Calculated properties

At the PBEsol+DMFT level, Mn2Zn2N (P4/mmm) shows a calculated E_g of 0.00 eV.